DFT results

HSE gives the Mg-C pair (Mg_Hf–C_O) in m-hafnium(IV) oxide (charge -1, spin 1/2, on the O site with 3 Hf at a mean 2.08 Å, about C1 symmetry, nucleus: O with 4 Hf at 2.15 to 2.22 Å, 2.65 Å from the atom with the most spin) (remark: this charge is never the stable one) a Fermi contact hyperfine coupling a_iso of ¹⁷O of -16.0 MHz, an anisotropic ¹⁷O hyperfine coupling constant b (A∥ = a + 2b) of -5.17 MHz, a site spin magnetisation (Voronoi-cell integration) of 0.033 electrons, a PAW-sphere s spin population of the atom of 0.002 electrons and a net p-electron spin within the atom's projector augmented-wave sphere of 0.023 electrons.